| Compound | System | Functional | Remark | Result |
|---|---|---|---|---|
| α-quartz SiO2(0001) with 9.7 geminal silanols per nm² | band of the O-H stretch of hydrogen-bonded OH bonded to Si (the lower in wavenumber of 2 such; 4 modes per cell) at the reacting site before the step O-H* + HfCl4 → O-HfCl3* + HCl, 1.4 nm² cell | r2SCAN+rVV10 | not checked against measurements | out-of-plane IR intensity per cell 24 km/mol |
| H–Si(100)(2×1) with one Si–H bond per dimer atom | band of the antisymmetric Hf-O stretch of O bonded to C and Hf (mixed with the O-C stretch of CH3 bonded to O; one mode per cell) at the reacting site after the step Si-H* + Hf(OMe)4 → Si-Hf(OMe)3* + MeOH, 1.2 nm² cell | PBEsol | not checked against measurements; the product may have lower forms | out-of-plane IR intensity per cell 0.0 km/mol |
| β-Si3N4(0001) with 6.0 NH2 and 6.0 NH per nm² | band of the wag of NH2 bonded to Hf and Si (mixed with the rock of NH2 bonded to Si; the 3rd highest in wavenumber of 4 such; one mode per cell) at the reacting site after the step N-H* + HfBr4 → N-HfBr3* + HBr, 1.5 nm² cell | PBEsol | not checked against measurements; the product may have lower forms; rough, from few k-points | IR intensity per cell summed over both in-plane directions 290 km/mol |
| InGaZnO4 (amorphous, surface OH: 6.9 nm⁻²) | band of the bend of OH bonded to Sn (one mode per cell) at the reacting site after the step O-SnMe3* + H2O → O-SnMe2(OH)* + CH4 (earlier: SnMe4 binds at O-H and loses Me as CH4), 1.2 nm² cell | r2SCAN+rVV10 | not checked against measurements; one small patch, and a learned potential made the glass; the product may have lower forms | out-of-plane IR intensity per cell 0.1 km/mol |